Simulation summary

rhombohedral Sb2SSeTe (space group R3m, #160), 2D form, 3 ML by PBE+D3 (remark: doubtful) → ionisation energy 4.74 eV